First-principles data

1. the reaction AlH2(N(CH3)2)* → AlH(N(CH3)2)* + H* on Al-terminated γ-TiAl(110): r2SCAN+rVV10//rev-vdW-DF2 (remark: the same calculation in rev-vdW-DF2 missed its lab check; the saddle is mainly another motion than the bond's breaking; the slab's lower magnetic state isn't used) activation energy from the adsorbed reactant 0.14 eV, transition-state energy relative to the gas-phase reactant -2.41 eV
2. the reaction Ir(CH3C(O)CHC(CH2)O)(CO)2* → Ir(CO)2* + CH3C(O)CHC(CH2)O* on Si-terminated IrSi(011) (axes b < a < c): RPBE//rev-vdW-DF2 (remark: a bond is so stretched that an adsorbate may be little more than its pieces) activation energy from the adsorbed reactant 0.45 eV
3. reaction CoCp(CO)* → Co(Cp)* + CO* on Co/Si-terminated CoSi(100): rev-vdW-DF2 (remark: this method missed its lab check) activation energy from the adsorbed reactant 0.20 eV
4. the reaction Al(CH3CH(CH2)CH3)(EtCp)* → Al(CH3CH(CH2)CH3)* + (EtCp)* on Al/Ni-terminated NiAl(110): optB88-vdW//rev-vdW-DF2 (remark: the same calculation in rev-vdW-DF2 missed its lab check) activation energy from the adsorbed reactant 0.53 eV
5. the reaction Al(Me-amd)Cl* → AlCl* + Me-amd* on Al-terminated RuAl(100), Me-amd: N,N'-dimethylacetamidinate: rev-vdW-DF2 (remark: this method missed its lab check) activation energy from the adsorbed reactant 0.50 eV
6. CH3C(O)NCH* → CH3C(O)N* + CH* on Ni(111): optB88-vdW//rev-vdW-DF2 (remark: the same calculation in rev-vdW-DF2 missed its lab check) activation energy from the adsorbed reactant 0.96 eV
7. Ti(NH2)Cl3(ads) → Ti(NH)Cl3(ads) + H(ads) on TiN(100) with mixed N/Ti termination: optB88-vdW//rev-vdW-DF2 (remark: the same calculation in rev-vdW-DF2 missed its lab check) activation energy from the adsorbed reactant 1.44 eV
8. MoO(OH)Br2* → MoO2Br2* + H* on Mo(111): RPBE//rev-vdW-DF2 (remark: only an estimate, as no saddle converged) activation energy from the adsorbed reactant 0.56 eV
9. step Al(N(CH3)2)* → Al* + N(CH3)2* on the (111) face of Al3Sc, Al/Sc-terminated: rev-vdW-DF2 (remark: this method missed its lab check) activation energy from the adsorbed reactant 0.49 eV
10. the reaction MoO2Br* → MoO2* + Br* on Si-terminated hexagonal MoSi2(10-11): r2SCAN+rVV10//rev-vdW-DF2 (remark: the same calculation in rev-vdW-DF2 missed its lab check) activation energy from the adsorbed reactant 0.63 eV
11. the reaction cyclo[CCCCHCHCH]* → CCHCHCHCC* on Ir(111): RPBE//rev-vdW-DF2 activation energy from the adsorbed reactant 0.97 eV
12. the reaction CH3C(C)C(CH2)CH3* → CH3C(C)C(CH)CH3* + H* on Ru(0001): rev-vdW-DF2 (remark: this method missed its lab check) activation energy from the adsorbed reactant 0.18 eV
13. the reaction SiHCl2* → SiHCl* + Cl* on Ni/Si-terminated NiSi(111): r2SCAN+rVV10//rev-vdW-DF2 (remark: the same calculation in rev-vdW-DF2 missed its lab check) activation energy from the adsorbed reactant 0.27 eV
14. reaction cyclo[C(CH3)(SiH)CHCHCHCH]* → (MeCp)* + SiH* on Sc/Si-terminated ScSi(010) (axes c < a < b): RPBE//rev-vdW-DF2 (remark: the program warned about an electronic state) activation energy from the adsorbed reactant 0.28 eV
15. CH3O* → HCHO* + H* on the Si-terminated CoSi2(111) surface: rev-vdW-DF2 (remark: this method missed its lab check) activation energy from the adsorbed reactant 1.13 eV
16. the reaction AlH3(N(CH3)3)* → AlH2(N(CH3)3)* + H* on Al-terminated Al3Ta(110): rev-vdW-DF2 (remark: this method missed its lab check; the saddle is mainly another motion than the bond's breaking; the top lies below the separated reactants or products) activation energy from the adsorbed reactant 0.12 eV, transition-state energy relative to the gas-phase reactant -1.48 eV
17. SiClF3* → SiF3* + Cl* on the Si-terminated NbSi2(10-12) surface: r2SCAN+rVV10//rev-vdW-DF2 (remark: the same calculation in rev-vdW-DF2 missed its lab check) activation energy from the adsorbed reactant 0.52 eV, transition-state energy relative to the gas-phase reactant 0.22 eV
18. reaction N2* → 2 N* on Si-terminated C54-TiSi2(111): r2SCAN+rVV10//rev-vdW-DF2 (remark: the same calculation in rev-vdW-DF2 missed its lab check) activation energy from the adsorbed reactant 0.79 eV, transition-state energy relative to the gas-phase reactant 0.45 eV
19. reaction AlH2(Cp)* → AlH(Cp)* + H* on Al-terminated θ-CuAl2(001): RPBE//rev-vdW-DF2 (remark: the saddle is mainly another motion than the bond's breaking) activation energy from the adsorbed reactant 0.73 eV, transition-state energy relative to the gas-phase reactant -0.37 eV
20. Pt(CH3)2(CO)2* → Pt(CH3)(CO)2* + CH3* on Si-terminated PtSi(011) (b < a < c): r2SCAN+rVV10//rev-vdW-DF2 (remark: the same calculation in rev-vdW-DF2 missed its lab check; it probably has a faster way to split) activation energy from the adsorbed reactant 0.26 eV, transition-state energy relative to the gas-phase reactant -1.38 eV
21. reaction Co(CH3C(O)CHC(CH2)O)(acac)* → Co(acac)* + CH3C(O)CHC(CH2)O* on Al/Co-terminated CoAl(110), acac: acetylacetonate: RPBE//rev-vdW-DF2 (remark: the program warned about an electronic state; the barrier may be far too high, as the path may not begin at the reactant's lowest pose; DFT didn't follow the whole path) activation energy from the adsorbed reactant 0.25 eV
22. the reaction SiH2I2* → SiHI2* + H* on Si-terminated tetragonal WSi2(112): RPBE//rev-vdW-DF2 (remark: the reactant is unbound in this method, so this means little) activation energy from the adsorbed reactant 0.28 eV
23. scission of surface-bound CHNCH into surface-bound HCN and CH on the Al/Ir termination of IrAl(110): optB88-vdW//rev-vdW-DF2 (remark: the same calculation in rev-vdW-DF2 missed its lab check) activation energy from the adsorbed reactant 1.48 eV
24. bond cleavage in CH2NH* to yield CH2* and NH* on the Si-terminated TiSi(210) slab (bulk cell with b < c < a): rev-vdW-DF2 (remark: this method missed its lab check) activation energy from the adsorbed reactant 1.05 eV, transition-state energy relative to the gas-phase reactant -0.64 eV
25. the reaction Ta(CO)* → Ta* + CO* on N-terminated ε-TaN(10-11): r2SCAN+rVV10//rev-vdW-DF2 (remark: the same calculation in rev-vdW-DF2 missed its lab check) activation energy from the adsorbed reactant 1.36 eV
26. reaction WHCp2* → WH(Cp)* + (Cp)* on W(110): optB88-vdW//rev-vdW-DF2 (remark: the same calculation in rev-vdW-DF2 missed its lab check) activation energy from the adsorbed reactant 0.15 eV
27. the reaction CH3CH2CHC* → CH2CH2CHC* + H* on Rh(211): rev-vdW-DF2 (remark: this method missed its lab check) activation energy from the adsorbed reactant 0.56 eV
28. reaction Ni(CH3N(CH2)CH2CH(CH3)O)* → Ni* + CH3N(CH2)CH2CH(CH3)O* on Ni-terminated δ-Ni2Si(100) (axes b < a < c): r2SCAN+rVV10//rev-vdW-DF2 (remark: the same calculation in rev-vdW-DF2 missed its lab check; the barrier may be too low, as DFT didn't follow the whole path; DFT didn't follow the whole path) activation energy from the adsorbed reactant 1.06 eV
29. surface reaction (CH3)3CN(ads) → CH3C(CH2)(CH3)N(ads) + H(ads) on the Mo/N-terminated (001) plane of β-Mo2N: optB88-vdW//rev-vdW-DF2 (remark: the same calculation in rev-vdW-DF2 missed its lab check) activation energy from the adsorbed reactant 0.88 eV
30. ZnCl2* → ZnCl* + Cl* on Cu(111): rev-vdW-DF2 (remark: this method missed its lab check; the saddle is mainly another motion than the bond's breaking) activation energy from the adsorbed reactant 0.04 eV, transition-state energy relative to the gas-phase reactant -1.23 eV
31. the reaction Rh(CH3C(O)CC(CH3)O)(acac)2* → Rh(acac)2* + CH3C(O)CC(CH3)O* on Al/Rh-terminated RhAl(110), acac: acetylacetonate: r2SCAN+rVV10//rev-vdW-DF2 (remark: the same calculation in rev-vdW-DF2 missed its lab check; the surface itself rearranges; close to its periodic image, so may depend on the cell's size; the barrier may be too low, as DFT didn't follow the whole path; the barrier may be far too high, as the path may not begin at the reactant's lowest pose; the saddle is mainly another motion than the bond's breaking) activation energy from the adsorbed reactant 1.18 eV
32. PO* + * → O* + P* on Si-terminated NiSi2(111), with * a surface site: optB88-vdW//rev-vdW-DF2 (remark: the same calculation in rev-vdW-DF2 missed its lab check) activation energy from the adsorbed reactant 0.73 eV